Simulation summary

At the rev-vdW-DF2//r2SCAN+rVV10 level, the reaction Hf(OtBu)4 → C16H35HfO4* + H* (by C-H scission; Hf(OtBu)4 = tetrakis(tert-butoxo)hafnium) at a full inhibitor layer of (dimethylamino)trimethylsilane (bound by SiMe3(NMe2) → SiC5H14N* + ½ H2; 2.0 per nm²) on bare W(110) slab (1.48 nm² cell) (remark: not checked against measurements) shows an ETS relative to the separated reactants of 1.27 eV, an activation barrier from the adsorbed state of 1.90 eV, a transition-state destabilization by the inhibitor (positive if raised), inhibited minus uninhibited surface at their respective best sites of 3.49 eV and a reaction energy to the adsorbed products, relative to the separated reactants of 0.12 eV.
At the optB88-vdW//r2SCAN+rVV10 level, the reaction [CH3O]* + Hf(NMe2)4 → NMe2* + [CH3O]Hf(NMe2)3 (Hf(NMe2)4 = tetrakis(dimethylamido)hafnium) at a full inhibitor layer of trimethoxy(propyl)silane (bound by Si(nPr)(OMe)3 → SiC5H13O2* + CH3O*; 1.7 per nm²), less one molecule per cell, on clean TiN (100) facet (1.78 nm² cell) (remark: not checked against measurements; from a constrained structure, not a true saddle; its electronic state is in doubt; the constraint may raise the top; the products lie above the transition state) shows an ETS relative to the separated reactants of -0.74 eV.
According to HSE06-D3(BJ)//r2SCAN+rVV10, the reaction Ru(tmm)(CO)3 → Ru(tmm)(CO)2* + CO (Ru(tmm)(CO)3 = tricarbonyl(trimethylenemethane)ruthenium) at a full inhibitor layer of acetic acid (bound by AcOH + OH* → C2H3O2* + H2O; 5.4 per nm²) on a-Al₂O₃ with a surface OH coverage of 7.2 per nm² (1.11 nm² cell) (remark: not checked against measurements; a higher saddle may lie on the way; a surface atom is drawn up, over an unknown barrier; an unconfirmed saddle; one patch of a glass that a learned potential made; the reference layer relaxed to a lower form; the slab has a lower form) has an ETS relative to the separated reactants of 2.72 eV, an activation barrier from the adsorbed state of 3.23 eV and a transition-state destabilization by the inhibitor (positive if raised), inhibited minus uninhibited surface at their respective best sites of 1.97 eV.
At the HSE06-D3(BJ)//r2SCAN+rVV10 level, the reaction O-H* + Ru(EtCp)2 → O-Ru(EtCp)* + EtCpH (Ru(EtCp)2 = bis(ethylcyclopentadienyl)ruthenium) at a full inhibitor layer of butyltrihydroxysilane (bound by Si(nBu)(OH)3 + H* → SiC4H11O2* + H2O; 2.8 per nm²) on amorphous SiO2 with 4.1 OH per nm² (1.45 nm² cell) (remark: not checked against measurements; from a constrained structure, not a true saddle; one patch of a glass that a learned potential made; the slab has a lower form) shows an ETS relative to the separated reactants of 2.50 eV and an activation barrier from the adsorbed state of 3.38 eV.
At the HSE06-D3(BJ)//r2SCAN+rVV10 level, the reaction [C6H5N]H* + Ru(EtCp)2 → [C6H5N]Ru(EtCp)* + EtCpH (Ru(EtCp)2 = bis(ethylcyclopentadienyl)ruthenium) at a full inhibitor layer of aniline (bound by aniline + OH* → C6H6N* + H2O; 2.7 per nm²), less one molecule per cell, on a-TiO₂ with a surface OH coverage of 4.1 per nm² (1.46 nm² cell) (remark: not checked against measurements; an unconfirmed saddle; one patch of a glass that a learned potential made) shows an ETS relative to the separated reactants of 1.40 eV and an activation barrier from the adsorbed state of 2.69 eV.
At the HSE06-D3(BJ)//r2SCAN+rVV10 level, the reaction O-H* + Mo(NtBu)2(NMe2)2 → O-Mo(NtBu)(NHtBu)(NMe2)2* (Mo(NtBu)2(NMe2)2 = bis(tert-butylimido)bis(dimethylamido)molybdenum) on hydroxylated m-ZrO₂(1̄11) surface (4.5 bridging OH/nm²) (1.33 nm² cell) (remark: r2SCAN+rVV10 missed its lab check on barriers) shows an ETS relative to the separated reactants of -2.04 eV.
According to ωB97M-V//r2SCAN+rVV10, the reaction N-H* + Ru(EtCp)(dmpd) → N-Ru(EtCp)* + Hdmpd (Ru(EtCp)(dmpd) = (2,4-dimethylpentadienyl)(ethylcyclopentadienyl)ruthenium) at a full inhibitor layer of acetic acid (bound by AcOH + NH2* → C2H3O2* + NH3; 4.3 per nm²) on a-Si₃N₄ surface bearing 4.3 NH₂ groups and 4.3 NH groups per nm² (1.16 nm² cell) (remark: not checked against measurements; from a constrained structure, not a true saddle; its edge-sharing tetrahedra may be unusually reactive; one patch of a glass that a learned potential made; the slab has a lower form) has an ETS relative to the separated reactants of 1.81 eV, an activation barrier from the adsorbed state of 2.92 eV and a transition-state destabilization by the inhibitor (positive if raised), inhibited minus uninhibited surface at their respective best sites of 1.33 eV.
At the r2SCAN+rVV10 level, the reaction Si-O + HCl → Si-Cl + H-O of one molecule with one Si-O bond in methylated silica glass (SiCOH) with equal numbers of methyl groups and Si atoms (simulation cell Si₂₂C₂₂O₃₃H₆₆) (at one 1.64 Å bond picked for a low transition state, with the attacked Si bonded to O at 1.62, O at 1.64, O at 1.65 and C at 1.84 Å, and the leaving O to 2 Si at an angle of 127° to the bond) (remark: barely checked against measurements; the glass is a bond-switching model; probably about 0.2 eV too low, to judge by coupled cluster on molecules) shows a ΔE‡ (relative to the separated gas molecule and glass) of 0.81 eV and an Ea (from the molecule's lowest state next to the bond) of 1.30 eV.
According to r2SCAN+rVV10, the reaction GaCl3 → GaCl2* + Cl* at a full inhibitor layer of aniline (bound by aniline → C6H6N* + ½ H2; 2.6 per nm²) on bare Mo(110) (1.54 nm² cell) (remark: not checked against measurements; from a constrained structure, not a true saddle; the inhibitors move aside, over an unknown barrier) has an ETS relative to the separated reactants of -0.77 eV and an activation barrier from the adsorbed state of 0.78 eV.
According to r2SCAN+rVV10, the reaction [C7H5O]* + Ru(tmm)(CO)3 → [C7H5O]Ru(tmm)(CO)2* + CO (Ru(tmm)(CO)3 = tricarbonyl(trimethylenemethane)ruthenium) at a full inhibitor layer of benzaldehyde (bound by benzaldehyde → C7H5O* + ½ H2; 2.5 per nm²) on bare Ru(0001) (1.57 nm² cell) (remark: not checked against measurements; an unconfirmed saddle) has an ETS relative to the separated reactants of 1.02 eV and an activation barrier from the adsorbed state of 1.78 eV.
At the ωB97M-V//r2SCAN+rVV10 level, the reaction HfCl4 → HfCl3* + Cl* at a full inhibitor layer of hexanethiol (bound by HexSH + OH* → C6H13S* + H2O; 4.2 per nm²), less one molecule per cell, on a-HfO₂ with a surface OH coverage of 6.7 per nm² (1.19 nm² cell) (remark: not checked against measurements; an unconfirmed saddle; one patch of a glass that a learned potential made) shows an ETS relative to the separated reactants of -1.22 eV, an activation barrier from the adsorbed state of 1.06 eV and a transition-state destabilization by the inhibitor (positive if raised), inhibited minus uninhibited surface at their respective best sites of 1.32 eV.
At the optB88-vdW//r2SCAN+rVV10 level, the reaction Ru(tmm)(CO)3 → Ru(tmm)(CO)2* + CO* (Ru(tmm)(CO)3 = tricarbonyl(trimethylenemethane)ruthenium) at a full inhibitor layer of bis(dimethylamino)dimethylsilane (bound by SiMe2(NMe2)2 → SiC6H17N2* + ½ H2; 1.2 per nm²), less one molecule per cell, on bare Pt(111) slab (1.67 nm² cell) (remark: not checked against measurements) shows an ETS relative to the separated reactants of -3.12 eV, an activation barrier from the adsorbed state of 0.30 eV, a transition-state destabilization by the inhibitor (positive if raised), inhibited minus uninhibited surface at their respective best sites of -0.09 eV and a reaction energy to the adsorbed products, relative to the separated reactants of -3.57 eV.
According to PBE0-D3(BJ) on r2SCAN+rVV10 geometries, the reaction Si-H + HF → Si-F + H2 of one molecule with one Si-H bond in amorphous SiCN:H dielectric whose H atomic fraction is 21% (represented by Si₄₆N₃₂C₂₆H₂₈) (at one 1.49 Å bond picked as typical, with the attacked Si bonded to H at 1.49, N at 1.80, C at 1.88 and C at 1.96 Å, and the leaving H to 1 Si) (remark: barely checked against measurements; the glass is a bond-switching model; this glass's gap and easiest reactions may be those of defects; probably about 0.2 eV too low, to judge by coupled cluster on molecules) has a ΔE‡ (relative to the separated gas molecule and glass) of 1.28 eV and an Ea (from the molecule's lowest state next to the bond) of 1.78 eV.
According to rev-vdW-DF2//r2SCAN+rVV10, the reaction MoCl5 → MoCl4* + Cl* at a full inhibitor layer of ethanol (bound by EtOH + OH* → C2H5O* + H2O; 4.7 per nm²), less one molecule per cell, on a-Ta₂O₅ with a surface OH coverage of 4.7 per nm² (1.27 nm² cell) (remark: not checked against measurements; from a constrained structure, not a true saddle; one patch of a glass that a learned potential made; the slab has a lower form) has an ETS relative to the separated reactants of 0.21 eV and an activation barrier from the adsorbed state of 1.16 eV.
According to r2SCAN on r2SCAN+rVV10 geometries, the reaction Si-O + H2 → Si-H + H-O of one molecule with one Si-O bond in glassy Si₂N₂O (at one 1.64 Å bond picked as typical, with the attacked Si bonded to 1 O and 3 N, and the leaving O to 2 Si at an angle of 157° to the bond) (remark: barely checked against measurements; a learned potential made the glass; probably about 0.2 eV too low, to judge by coupled cluster on molecules) has a ΔE‡ (relative to the separated gas molecule and glass) of 2.94 eV and an Ea (from the molecule's lowest state next to the bond) of 2.76 eV.